crystal; symmetry; functional; Fröhlich coupling constant for electrons; large electron polaron binding energy [meV]; hole Fröhlich coupling constant α; Fröhlich polaron binding energy for holes [meV]; high-frequency dielectric constant ε_∞ used in the polaron model; static dielectric constant ε_0 in the Fröhlich polaron model
rhombohedral RbIO3 (rubidium iodate); R3m, no. 160; r2SCAN; 2.97; 94.4; 4.26; 139.3; 3.32; 7.5